Simulation summary

BaAs2 [P21/c] was studied in r2SCAN+rVV10, where its heat of formation equals -0.99 eV/atom.
GeBi4Br2 [R-3m] was studied in r2SCAN+D4, where its heat of formation equals -0.13 eV/atom.
Bi2Pd [Pa-3] (spin-paired calculation) was studied in DFT (r2SCAN), where its heat of formation equals -0.18 eV/atom.
In8Ga3N11 [P21] was studied in DFT (r2SCAN), where its heat of formation equals -0.23 eV/atom.
chromium(III) oxychloride [Pmmn] was studied in r2SCAN+U+rVV10, where its heat of formation equals -1.94 eV/atom. Experiment gives it a formation enthalpy of -139 kcal/mol.
Cs2SiP2 [Ibam] was studied in DFT (r2SCAN), where its heat of formation equals -0.62 eV/atom.
Within r2SCAN+rVV10, InCuTeS [I2_12_12_1] is found to have a heat of formation of -0.44 eV/atom.
Hf2B3Sb [P-3m1] was studied in r2SCAN+rVV10, where its heat of formation equals -0.87 eV/atom.
Within HSE06+D3, Pt2BiP7F24 [R3m] is found to have a heat of formation of -2.32 eV/atom.
Within DFT (r2SCAN), MgSeO4·3H2O [P2_13] is found to have a heat of formation of -1.26 eV/atom.
BiAl2Ti4 [I4/mmm] was studied in DFT (r2SCAN), where its heat of formation equals -0.34 eV/atom.
AlLaSi2S6 [R3] was studied in DFT (r2SCAN), where its heat of formation equals -1.16 eV/atom.
WZn3N4 [Pnma] was studied in hybrid DFT (HSE06), where its heat of formation equals -0.26 eV/atom.
Within DFT (r2SCAN), Al2Ga2Pr [I4/mmm] is found to have a heat of formation of -0.51 eV/atom.
Sn2Rh2Mg [P-3m1] was studied in DFT (r2SCAN), where its heat of formation equals -0.54 eV/atom.
V2CuPbO8 [C2/m] was studied in r2SCAN+U, where its heat of formation equals -1.74 eV/atom.
Within r2SCAN+rVV10, magnesium metal [Pm-3n] is found to have a heat of formation of 0.05 eV/atom.
CdAg3O4 [P-43n] was studied in DFT (r2SCAN), where its heat of formation equals -0.41 eV/atom.
Within r2SCAN+rVV10, Re2Ta4KSb4 [P4/mmm] is found to have a heat of formation of -0.12 eV/atom.
Within r2SCAN+rVV10, Al2La8Ba2Sb2O3 [I4/mmm] is found to have a heat of formation of -1.61 eV/atom.
GaZn2Ir4Si [R-3m] was studied in DFT (r2SCAN), where its heat of formation equals -0.47 eV/atom.
Within HSE06+D3, InNHBr [Pmn2_1] is found to have a heat of formation of -0.49 eV/atom.
Within DFT (r2SCAN), manganese diboride [Pnma] is found to have a heat of formation of -0.16 eV/atom. In the lab, MnB2 (P6/mmm) shows a formation enthalpy of -94.2 kJ/mol, or -0.325 eV/atom (298 K).
Pt3Ca5 [I4/mcm] was studied in DFT (r2SCAN), where its heat of formation equals -0.87 eV/atom.
BiLa27As26 [Pm-3m] was studied in r2SCAN+rVV10, where its heat of formation equals -1.43 eV/atom.
CuMoO4-III [P-1] was studied in r2SCAN+U+rVV10, where its heat of formation equals -1.56 eV/atom. In the lab, it shows a formation enthalpy of -225 kcal/mol (298 K).
LiBiTiO4 [P21/c] was studied in r2SCAN+rVV10, where its heat of formation equals -2.44 eV/atom.
Ir4Si3As2Te3 [P1] was studied in r2SCAN+rVV10, where its heat of formation equals -0.52 eV/atom.
Within DFT (r2SCAN), YCsH4 [P4/mbm] is found to have a heat of formation of -0.36 eV/atom.
Within r2SCAN+rVV10, Ti2SiC MAX phase is found to have a heat of formation of -0.89 eV/atom.
Cu2LaKSb2S6 [Pmn2_1] was studied in r2SCAN+rVV10, where its heat of formation equals -0.94 eV/atom.
Within DFT (r2SCAN), Sc3Ti2B4C2H2 [R-3m] is found to have a heat of formation of -0.87 eV/atom.